At the DFT (r2SCAN) level, InGa4As4P [Imm2] (remark: without LO-TO splitting) shows an ω_max(Γ) of 349 cm^-1.